Formula, Symmetry, Case, Theory, Surface formation energy [J m-2]
FeCo3Al2, P4/mmm, (001) surface, RPBE, 2.30
PuSi, "Pnma, No. 62", (211)-oriented surface, r²SCAN, 1.19
Chevrel phase HoMo6Se8, -, (11-20)-oriented surface, r²SCAN, 0.44
CuNi2O4, "Fd-3m, No. 227", (111)-oriented surface, r²SCAN, 1.29
MgGeAs2, "I-42d, No. 122", (110)-oriented surface, GGA-PBEsol, 0.65
AgGe32Si31, "P-43m, No. 215", (100)-oriented surface, r²SCAN, 1.27
wurtzite CdTe, -, (10-10)-oriented surface, r²SCAN, 0.23
MnCoAs, "Pnma, No. 62", (100)-oriented surface, r²SCAN, 1.14
TiRu7O16, Immm, (100) surface, r²SCAN, 1.11
Y3SiN2, Pmmn, (102) surface, r2SCAN+rVV10, 1.43
Fe14CoGe, "Cmmm, No. 65", (001)-oriented surface, r²SCAN, 2.21
Pd4Cu3Ge, "I4/mmm, No. 139", (101)-oriented surface, r²SCAN, 1.57